Simulation summary

PBE run on ordered Ba₀.₅Sr₀.₅TiO₃ [#8] finished: electron effective mass m* = 1.16 m0
non-SCC DFTB (tight binding) run on w-boron nitride, under biaxial strain of +1.5% in the (0001) plane finished: electron effective mass m* = 0.72 m0
PBE run on Li₃Br₂I [#139] finished: electron effective mass m* = 0.35 m0
r2SCAN run on KAu₃S₂ [#12], uniaxial strain ∥ [001]: +1.5% finished: electron effective mass m* = 0.38 m0
PBE run on tetragonal perovskite strontium hafnate, under biaxial strain of -1.6% in the (001) plane finished: electron effective mass m* = 0.65 m0
PBEsol run on zinc-blende Si₀.₅Ge₀.₅ [#216], under biaxial strain of +0.75% in the (001) plane (remark: doubtful: the result may have an error that comes from the set-up or the analysis) finished: electron effective mass m* = 0.28 m0
PBE+D3(BJ) run on Sn₃S₅Se [#156], [11-20] axis strained by +2%, remaining dimensions unchanged finished: electron effective mass m* = 0.39 m0
PBEsol run on ordered Mg₀.₅Zn₀.₅Co₂O₄ [#216] finished: electron effective mass m* = 0.79 m0
PBE run on ordered In₀.₆₂₅Ga₀.₃₇₅Se [#5] finished: electron effective mass m* = 0.31 m0
AM05 run on ordered Sc₀.₅In₀.₅N [#156] finished: electron effective mass m* = 0.21 m0
PBEsol run on Li₈HfO₆ [#148] (remark: doubtful) finished: electron effective mass m* = 1.48 m0
PBEsol run on W₂MoO₉ [#65], under biaxial strain of -0.8% in the (001) plane (remark: doubtful: the gap is so narrow that the bands may be inverted) finished: electron effective mass m* = 0.22 m0
PBE+D3(BJ) run on ordered W₀.₅Mo₀.₅S₂ [#160], under biaxial strain of +1.5% in the (0001) plane finished: electron effective mass m* = 0.63 m0
PBE run on ScN (scandium mononitride) [#194], under biaxial strain of +1.5% in the (0001) plane finished: electron effective mass m* = 0.37 m0
LDA run on SnC₇ [#215], in the GeC₇ lattice finished: electron effective mass m* = 0.46 m0
r2SCAN run on SnSi₅ [#12] finished: electron effective mass m* = 0.27 m0
r2SCAN run on Ba₂TiSnO₆ [#123] (remark: doubtful) finished: electron effective mass m* = 0.74 m0
PBEsol run on MgZn3O4 [P3m1], -3.6% biaxial strain in the (11-20) plane, other dimensions held finished: electron effective mass m* = 0.22 m0
r2SCAN run on ilmenite sodium antimonate finished: electron effective mass m* = 0.41 m0
LDA run on PbGe4Se3Te2 [R3m], +2.4% biaxial strain in the (0001) plane (remark: doubtful: the gap is so narrow that the bands may be inverted) finished: electron effective mass m* = 0.17 m0
r2SCAN+rVV10 run on CdSn₃O₄ [#99] finished: electron effective mass m* = 0.93 m0
PBEsol run on HfSiO₄ (hafnium orthosilicate) [#166] finished: electron effective mass m* = 0.84 m0
LDA run on ordered MgBr₁.₅I₀.₅ [#187] finished: electron effective mass m* = 0.26 m0
PBE run on PbSO₄ (lead sulphate) [#31], in the CdSO₄ lattice finished: electron effective mass m* = 0.62 m0
MS2 run on GaBN₂ [#160] finished: electron effective mass m* = 0.44 m0
RPBE+D3 run on GeSiO4 [P21], -0.8% uniaxial strain along [001] finished: electron effective mass m* = 0.63 m0
mBJ run on LuTlTe₂ [#140] finished: electron effective mass m* = 0.31 m0
PBE+U run on tetragonal lead titanium oxide [#99] (remark: doubtful) finished: electron effective mass m* = 1.09 m0
RPBE+D3 run on HgFI [#115] finished: electron effective mass m* = 0.16 m0
PBE run on Mo₃S₅Te, sheet finished: electron effective mass m* = 0.50 m0
r2SCAN run on ordered Cs₀.₆Na₀.₄Br [#139] finished: electron effective mass m* = 0.40 m0
PBE run on ordered Mg₀.₅Zn₀.₅In₂O₄ [#216], under biaxial strain of -1% in the (001) plane finished: electron effective mass m* = 0.20 m0